AgInGeS4 (I-4) by r2SCAN+rVV10 → high-frequency edge of the phonon DOS 411 cm⁻¹, maximum longitudinal phonon frequency at the Gamma point 411 cm⁻¹, mean vibrational frequency 202 cm⁻¹, first-moment Debye temperature 388 K, width of the widest forbidden frequency range between phonon bands 80 cm⁻¹, zero-point vibrational energy 37.6 meV atom⁻¹